{"compound": "CoPtSe4", "space_group": "P2/m, monoclinic", "method": "PBEsol", "electronic density of states near the Fermi level (within about 0.2 eV) [states/eV per atom]": 0.346}
{"compound": "(010)-oriented YAu6Al surface", "space_group": "C2/m, monoclinic", "system": "d_slab = 6.5 Å", "method": "PBEsol", "electron work function [eV]": 4.55}
{"compound": "CaRuNiSi2", "space_group": "I-4m2, tetragonal", "system": "sodium-for-calcium substitution, substitution level 1/5", "method": "r2SCAN+SOC", "electronic density of states near the Fermi level (within about 0.4 eV) [states/eV per atom]": 0.395}
{"compound": "YSc4AlN6", "space_group": "P3m1, trigonal", "method": "PET-MAD-S 1.6 (machine-learned potential)", "GH [GPa]": 146.5, "E_VRH [GPa]": 350.5, "elastic stiffness coefficient c11 [GPa]": 386.3, "elastic stiffness coefficient c12 [GPa]": 110.8, "elastic stiffness coefficient c13 [GPa]": 77.02, "elastic stiffness coefficient c33 [GPa]": 429.5}
{"compound": "Cu3SbSe4", "space_group": "I-42m", "system": "Mo substituting for Sb, 1 in 4", "method": "r2SCAN", "lattice constant a [Å]": 5.648, "unit cell dimension c [Å]": 11.20, "average nearest-neighbor distance at the 4-coordinate dopant site [Å]": 2.386, "atomic volume change ΔΩ/Ω0 [%]": -1.420}
{"compound": "CaLa5Au6", "space_group": "Immm", "method": "r2SCAN", "heat of formation [eV atom⁻¹]": -0.85}
{"compound": "Be6NiO8", "space_group": "Fm-3m", "method": "HSE06", "GH [GPa]": 140.5, "E_VRH [GPa]": 350.3, "elastic stiffness coefficient c11 [GPa]": 315.3, "elastic stiffness coefficient c12 [GPa]": 188.0, "elastic stiffness coefficient c44 [GPa]": 236.9, "Poisson's ratio (Hill)": 0.247}
{"compound": "(010)-oriented PdGa3Sn surface", "space_group": "P2_1/m, monoclinic", "system": "d_slab = 5.8 Å", "method": "HSEsol", "electron work function [eV]": 4.49}